| Crystal | Space group | Case | Theory | Remark | Result |
|---|---|---|---|---|---|
| Nb4MnCrB4 | #83 | - | WC | - | near-Fermi-level density of states (DOS, window half-width ≈ 0.2 eV) 0.456 states/eV per atom |
| La2RhIn4Pb2 | I4/mmm | - | MACE-MPA-0 (machine-learned potential) | without LO-TO splitting | top zone-centre optical mode 167 cm⁻¹ |
| Fe3Se3S | R-3m | - | GGA-PBEsol | doubtful | mean atomic volume 16.4 Å3/atom |
| AlGa4NP4 | #1 | -2.4% biaxial (001) strain at constant perpendicular cell length | PET-OMAD-S (machine-learned potential) | - | E_strain 15.16 meV per atom; mean in-plane stress σ_∥ (positive = tensile) -5.924 GPa |
| Sr2Ca2Sb2S | I4/mmm | - | HSE06 | - | density 3.815 g/cc; mean NN distance 2.922 Å; lattice parameter a 5.190 Å; cell parameter along the c axis 17.16 Å; average S-site bond length (4 nearest neighbors) 2.595 Å |
| Zr3PtPdNiAl3 | P-62c | - | TM | - | calculated energy band gap 0.00 eV |
| FePd6Ni2 | #69 | biaxial ε_∥ = +2.4%, (001) plane | PET-OMat-S (machine-learned potential) | - | mean atomic volume 14.3 Å3/atom |
| Ni3GeSi2 | Pmm2 | - | r²SCAN | - | formation energy from the elements -0.31 eV per atom |